DFT results

Compound; Space group; Case; Functional; Remark; Fermi contact term for ⁶⁹Ga [MHz]; Anisotropic part (A∥ − a_iso)/2 of the ⁶⁹Ga hyperfine interaction [MHz]
wurtzite GaN; P63mc; H_{i}-Mn_{Ga} complex, charge 0, spin 5/2, about C3v symmetry, nucleus: Ga with 4 N at 1.93 to 1.95 Å, 3.85 Å from the atom with the most spin, mean of 3 alike; DFT-HSE06; the isotropic part lacks core polarization; -0.85; 0.28
monoclinic Ga2O3; -; V_{O}-Li_{Ga} complex, charge +2, spin 1, on the Ga site with 4 O at a mean 1.84 Å and the O site with 3 Ga at a mean 1.91 Å, about Cs symmetry, nucleus: Ga with 6 O at 1.94 to 2.12 Å, 3.45 Å from the atom with the most spin, mean of 2 alike; PBEsol on HSE06 geometries; the isotropic part lacks core polarization; -8.89; 0.17
zincblende GaAs; -; Sn_{As} defect, charge 0, spin 1/2, about C1 symmetry, nucleus: Ga with 3 As at 2.45 to 2.46 Å and 1 Sn at 2.54 Å, 2.54 Å from the atom with the most spin; PBEsol on HSE06 geometries; "probably depends on the cell's size; sensitive to the k-mesh; rough, as it's sensitive to the k-mesh; the isotropic part lacks core polarization"; -23.1; -0.71